Calculated properties

Task: estimate the PBEsol result for the (001) surface of Fe2Ni [Cmcm] (8.5 Å film).
Answer: work function 4.5 eV

Q: What does r2SCAN give for NiRh3 [#47]?
A: The computed band gap is 0.0 eV.